Computed values

compound & system & theory & remark & initial-state chemical shift of the Zn 1s binding energy from its mean in the defect-free film [eV] & initial-state Zn 1s core-level shift (CLS) from the same atom's binding energy in the pristine structure [eV] \\
\hline
gallium zinc oxide (amorphous, 2 Ga per 1 Zn) & Zn atom (bonded to 4 O; 3.51 Å from the defect) at an O vacancy holding two H (charge +2; as one H on metal and a hydroxyl; the missing O was bonded to 2 Ga and 2 Zn; nearest metals Ga at 1.7 Å, Ga at 2.3 Å, Zn at 2.4 Å, Zn at 2.5 Å and Ga at 3.5 Å) & DFT-r2SCAN & not checked against measurements; a learned potential made the glass; without the cell's charged background, about 0.2 eV higher per unit of positive charge; with the core hole its sign may differ & -0.14 & -0.04 \\
a-InGaZnO (In:Ga:Zn = 2:1:3) & Zn atom (bonded to 4 O; 3.17 Å from the defect) at an O vacancy with one H 2.6 Å away (charge -1; as H on metal; the missing O was bonded to 3 In and 1 Zn; the metals nearest to the vacant site are In at 1.8 Å, Zn at 2.3 Å, In at 2.3 Å, In at 2.6 Å and Zn at 2.8 Å) & DFT-r2SCAN & not checked against measurements; a learned potential made the glass; it may ionize in a larger cell; metals trap two of the electrons, and in HSE06 such forms are almost never as stable as charge +1; without the cell's charged background, about 0.2 eV higher per unit of positive charge; with the core hole its sign may differ & 0.13 & 0.26 \\
a-InGaZnO (In:Ga:Zn = 1:3:2) & Zn atom (bonded to 5 O; to 4 O without the defect; 2.52 Å from the defect) at interstitial H (charge -1; as a hydroxyl; nearest metals Ga at 2.3 Å, Zn at 2.5 Å, Zn at 3.0 Å, In at 3.2 Å and Zn at 3.4 Å) & DFT-r2SCAN & not checked against measurements; a learned potential made the glass; metals trap two of the electrons, and in HSE06 such forms are almost never as stable as charge +1; without the cell's charged background, about 0.2 eV higher per unit of positive charge; with the core hole its sign may differ & 0.49 & 0.18 \\
a-InGaZnO (In:Ga:Zn = 3:1:1) & Zn atom (bonded to 4 O; 2.71 Å from the defect) at interstitial H (charge -1; as a hydroxyl; nearest metals Zn at 2.5 Å, Ga at 2.7 Å, In at 2.7 Å, Zn at 2.7 Å and In at 2.9 Å) & DFT-r2SCAN & not checked against measurements; a learned potential made the glass; it may ionize in a larger cell; metals trap two of the electrons, and in HSE06 such forms are almost never as stable as charge +1; without the cell's charged background, about 0.2 eV higher per unit of positive charge; with the core hole its sign may differ & -0.25 & 0.07 \\
a-InGaZnO (In:Ga:Zn = 3:1:2) & Zn atom (bonded to 4 O; 3.96 Å from the defect) at interstitial H (charge +1; as a hydroxyl; nearest metals Zn at 2.5 Å, In at 2.5 Å, In at 2.8 Å, In at 2.9 Å and Ga at 2.9 Å) & DFT-r2SCAN & not checked against measurements; a learned potential made the glass; without the cell's charged background, about 0.2 eV higher per unit of positive charge; with the core hole its sign may differ & -0.18 & 0.04 \\
amorphous In-Zn oxide (In:Zn = 1:3) & Zn atom (bonded to 4 O and 1 H; to 4 O without the defect; 2.02 Å from the defect) at interstitial H (charge -1; as H on metal; nearest metals Zn at 1.6 Å, Zn at 1.7 Å, Zn at 2.0 Å, Zn at 2.6 Å and Zn at 3.4 Å) & DFT-r2SCAN & not checked against measurements; a learned potential made the glass; usually not the lowest form at this charge; without the cell's charged background, about 0.2 eV higher per unit of positive charge; with the core hole its sign may differ & -0.14 & -0.03 \\
indium zinc oxide (amorphous, 1 In per 5 Zn) & Zn atom (bonded to 4 O; 3.31 Å from the defect) at an O vacancy (charge +2; the missing O was bonded to 1 In and 2 Zn; nearest metals In at 2.1 Å, Zn at 2.3 Å, Zn at 2.4 Å, Zn at 3.1 Å and Zn at 3.1 Å) & DFT-r2SCAN & not checked against measurements; a learned potential made the glass; without the cell's charged background, about 0.2 eV higher per unit of positive charge; with the core hole its sign may differ & 0.03 & -0.21 \\
indium zinc oxide (amorphous, 1 In per 1 Zn) & Zn atom (bonded to 4 O; to 5 O without the defect; 2.55 Å from the defect) at an O vacancy (charge 0; the missing O was bonded to 2 In and 2 Zn; nearest metals In at 1.7 Å, In at 2.0 Å, Zn at 2.1 Å, Zn at 2.5 Å and In at 3.6 Å) & DFT-r2SCAN & not checked against measurements; a learned potential made the glass; with the core hole its sign may differ & 0.46 & 0.31 \\
amorphous Ga-Zn oxide (Ga:Zn = 1:5) & Zn atom (bonded to 4 O; 3.66 Å from the defect) at an O vacancy holding one H (charge +1; as H on metal; the missing O was bonded to 1 Ga and 3 Zn; nearest metals Zn at 1.9 Å, Ga at 2.0 Å, Zn at 2.0 Å, Zn at 2.4 Å and Zn at 3.1 Å) & DFT-r2SCAN & not checked against measurements; a learned potential made the glass; without the cell's charged background, about 0.2 eV higher per unit of positive charge; with the core hole its sign may differ & -0.36 & -0.63 \\
indium zinc oxide (amorphous, 5 In per 1 Zn) & Zn atom (bonded to 4 O; 3.74 Å from the defect) at an O vacancy (charge 0; the missing O was bonded to 3 In; nearest metals In at 1.6 Å, In at 1.9 Å, In at 2.1 Å, In at 3.6 Å and In at 3.6 Å) & DFT-r2SCAN & not checked against measurements; a learned potential made the glass; with the core hole its sign may differ & -0.21 & 0.08 \\
amorphous InGaZnO4 of low density (5.24 g/cm³) & Zn atom (bonded to 4 O; 2.52 Å from the defect) at interstitial H (charge +1; as a hydroxyl; nearest metals Zn at 2.5 Å, In at 2.7 Å, Zn at 3.0 Å, Zn at 3.1 Å and Ga at 3.4 Å) & DFT-r2SCAN & not checked against measurements; a learned potential made the glass; includes a lasting rearrangement of the glass; without the cell's charged background, about 0.2 eV higher per unit of positive charge; with the core hole its sign may differ & 0.03 & 0.16 \\
gallium zinc oxide (amorphous, 1 Ga per 2 Zn) & Zn atom (bonded to 4 O; 3.53 Å from the defect) at an O vacancy holding one H (charge -1; as H on metal; the missing O was bonded to 4 Zn; nearest metals Zn at 1.8 Å, Zn at 1.8 Å, Zn at 2.0 Å, Zn at 2.2 Å and Ga at 3.1 Å) & DFT-r2SCAN & not checked against measurements; a learned potential made the glass; it may ionize in a larger cell; metals trap two of the electrons, and in HSE06 such forms are almost never as stable as charge +1; without the cell's charged background, about 0.2 eV higher per unit of positive charge; with the core hole its sign may differ & -0.26 & -0.06 \\